reduced-density amorphous InGaZnO₄ (ρ = 5.53 g cm⁻³), Zn atom (bonded to 3 O; to 4 O without the defect; 3.30 Å from the defect) at interstitial H (charge -1; as H on metal; nearest metals Ga at 1.7 Å, Zn at 1.8 Å, Zn at 2.1 Å, Zn at 3.3 Å and Ga at 3.7 Å); LAK on r2SCAN geometries (remark: such values missed their lab check; a learned potential made the glass; usually not the lowest form at this charge; includes a lasting rearrangement of the glass); C_Q (e²qQ/h) of ⁶⁷Zn 52.1 MHz